Compound; System; Method; Remark; Areal density of contacts from the film's Zr to the electrode's Ir [per nm²]; Shortest length of contacts from the film's Zr to the electrode's Ir [Å]; Mean length of contacts from the film's Zr to the electrode's Ir [Å]; Areal density of contacts from the film's Hf to the electrode's Ir [per nm²]; Shortest length of contacts from the film's Hf to the electrode's Ir [Å]; Mean length of contacts from the film's Hf to the electrode's Ir [Å]
metal-ferroelectric-metal stack of (111)-oriented Pca2_1 Hf0.5Zr0.5O2 and Ir(111) electrodes at zero bias; 6 cation planes thick, ordered alloy, fcc Ir strained to fit the film, abrupt single-domain model, polarization counted from cubic fluorite, with 1 O removed for each outermost cation at its top interface, polarized toward the top interface, at the interface that the polarization points toward; r2SCAN+rVV10; not checked against measurements; 17.7; 2.52; 2.93; 22.1; 2.60; 3.17